DFT results

[MACE-MPA-0 (machine-learned potential)] Ru7Al (P-6m2): average volume per atom = 13.9 Å³/atom
[PBEsol] CrCo5 (P4/mmm, No. 123): ΔEf = 0.05 eV per atom
[LDA] TaTi3 (I4/mmm, No. 139): calculated bandgap energy = 0.00 eV; vs experimental value: TaTi3 (phase not stated): band gap 0 eV (a metal, no gap)
[PBEsol] HfTi2Pd4Sb4 (Ama2, No. 40) (remark: doubtful): harmonic average of the effective mass of holes over crystal directions = 0.605 m0
[rVV10] C28H15N5 (P-1, No. 2), 1.5 GPa: D(E) averaged from about 0.4 eV below to about 0.4 eV above EF = 0.097 states/eV per atom
[GW (G0W0@r2SCAN)] Pb7SSe5Te (R3m, No. 160), ε_[0001] = +3%, uniaxial: calculated bandgap energy = 0.52 eV
[v2-sregTM] C3H12AlN (R3m), +1.2% biaxial strain in the (11-20) plane (remark: doubtful): harmonic average of the effective mass of holes over crystal directions = 3.467 m0
[SCAN] Pd2Ni2Al (I4/mmm, No. 139): D(E) averaged from about 0.2 eV below to about 0.2 eV above EF = 0.620 states/eV per atom, spin polarisation in the vicinity of the Fermi level = -50.83 %, largest atomic spin magnetic moment = 0.725 μ_B
[HSE06] Ca2Pt2GaSn3 (Cm, No. 8): ΔEf = -0.82 eV per atom
[PBEsol] WCo5 (Cmmm, No. 65), -1.2% isotropic strain within the (001) plane: D(E) averaged from about 0.2 eV below to about 0.2 eV above EF = 1.271 states/eV per atom, spin polarisation in the vicinity of the Fermi level = -24.01 %, largest atomic spin magnetic moment = 0.882 μ_B, E(ε) − E(0) = 3.442 meV per atom, mean in-plane stress (negative in compression) = -4.327 GPa
[PET-OMat-S (machine-learned potential)] FeCo9Ni2 (P3m1, No. 156) (remark: without LO-TO splitting): highest phonon wavenumber at q = 0 (without LO–TO splitting) = 277 cm^-1
[DD-RSH-CAM] Al4P3Sb (P-4m2): calculated bandgap energy = 1.31 eV
[PBEsol] LuIn3C3 (P6_3/mmc, No. 194): elastic tensor component C33 = 187.7 GPa, elastic tensor component C44 = 75.32 GPa, Poisson's ratio (Hill) = 0.233, aggregate compressional wave velocity VP = 5.242 km/s, transverse wave speed cT in a polycrystalline solid = 3.091 km/s, Debye temperature from elastic wave velocities = 407.7 K
[M06-SX] Ac2SeTeBr2 (P-3m1, No. 164): calculated bandgap energy = 1.26 eV
[r2SCAN] potassium tetrafluoronickelate(II) (I4/mmm, No. 139) (remark: not the ground state): largest atomic spin magnetic moment = 1.729 μ_B; vs experimental value: ordered moment 2 μB (K2NiF4 type, for Ni)
[PBEsol] ZrCoNi (Cmcm, No. 63), using the TaCoNi cell parameters: bulk modulus B = 262 GPa
[MACE-MPA-0 (machine-learned potential)] Al2GeS (I-42d, No. 122): VRH shear modulus G = 23.62 GPa, Hill-averaged Young's modulus = 63.75 GPa, elastic tensor component C11 = 92.40 GPa, elastic tensor component C12 = 63.96 GPa, elastic tensor component C13 = 58.49 GPa, elastic tensor component C33 = 89.40 GPa
[r2SCAN] Fe2Pd6Au (Fmmm, No. 69), spin polarisation off (remark: doubtful: it includes the strain energy of another functional's geometry): energy difference E − E(FM start) = 2060 meV per Fe atom
[HISS+SOC] Pb3Zn2S5 (I4/mmm, No. 139): calculated bandgap energy = 0.69 eV
[r2SCAN+SOC] ScTi3Bi2P2 (P-3m1), P3m1 order with 2% unlike pairs (remark: doubtful: a label or description may not fit the structure that was computed): ΔEf = -0.94 eV per atom
[MACE-MPA-0 (machine-learned potential)] wakefieldite (yttrium orthovanadate): bulk modulus B = 132 GPa; vs experimental value: bulk modulus 138 GPa
[r2SCAN] MnNiZn6 (I4/mmm, No. 139): average volume per atom = 13.2 Å³/atom
[PBEsol] MgCd3S2Se2 (R3m, No. 160): ΔEf = -0.76 eV per atom
[PET-OMat-S (machine-learned potential)] HgInPS (R3m, No. 160): elastic tensor component C44 = 21.76 GPa, Poisson's ratio (Hill) = 0.299, aggregate compressional wave velocity VP = 3.789 km/s, transverse wave speed cT in a polycrystalline solid = 2.029 km/s, Debye temperature from elastic wave velocities = 225.8 K
[PBEsol] Ni2AgCu5 (C2/m, No. 12), +2% isotropic strain within the (010) plane: net spin moment = 0.00 Bohr magnetons per atom
[PET-OMat-S (machine-learned potential)] La3FeAl2O9 (Cmmm, No. 65), ε_[010] = +1.6%, uniaxial: E(ε) − E(0) = 2.408 meV per atom, uniaxial normal stress (compression negative) = 4.273 GPa
[HSE06+D3] La4HF3Cl8 (Imm2), at 0.5 GPa: average volume per atom = 23.6 Å³/atom
[HSE06+D3] CaAgTeCl (R-3m, No. 166): crystal density = 4.905 g/cc, average nearest-neighbour interatomic distance = 2.835 Å, lattice parameter a = 4.549 Å, unit-cell parameter c = 35.24 Å, average distance from the Cl site to its 3 nearest neighbors = 2.826 Å
[MACE-MPA-0 (machine-learned potential)] ScCuZnAl (F-43m, No. 216): ΔEf = -0.37 eV per atom
[r2SCAN] Hf5N4 (I4/m, No. 87), ε_biax = -3.6% in the (110) plane, all other strains zero: E(ε) − E(0) = 68.24 meV per atom, mean in-plane stress (negative in compression) = -25.74 GPa
[r2SCAN0] In4Ga3AlSb8 (P-4m2) (remark: doubtful): absorption index k at 589 nm = 0.313, index of refraction at 193 nm = 1.326
[PET-OMat-S (machine-learned potential)] AgCu8 (P-31m), +1% uniaxial strain along [1-100]: E(ε) − E(0) = 0.380 meV per atom, uniaxial normal stress (compression negative) = 0.961 GPa